Simulation summary

* diffusion of the pair of substitutional Mo and a vacancy on Al sites along the (112)[1-10] symmetric tilt grain boundary in θ-CuAl2: r²SCAN (remark: not checked against measurements; the defect's lowest form includes an antisite, and might come apart) defect formation energy at the boundary minus that of the same defect in bulk CuAl2 -1.04 eV
* diffusion of the interstitial N along the coincidence interface of Al-terminated θ-CuAl2(001) with N-terminated WC-type TaN(0001), 3:15 coincidence cell, rotation angle 15°, TaN strained by 0.1% and -3.7%: PBEsol (remark: the same calculation in r2SCAN missed its lab check; an idealized interface; some host atoms leave their sites in the lowest form) defect formation energy at the boundary minus that of the same defect in bulk CuAl2 -0.24 eV